{"formula": "Sb4Se4BrCl3", "sg": "P3m1", "xc": "PET-OMat-S+D3(BJ) (machine-learned potential)", "shear modulus (Hill average) [GPa]": 11.47, "Young's modulus (Hill average) [GPa]": 29.19, "elastic constant C11 [GPa]": 55.70, "elastic constant C12 [GPa]": 18.45, "elastic constant C13 [GPa]": 10.96, "elastic constant C33 [GPa]": 22.57}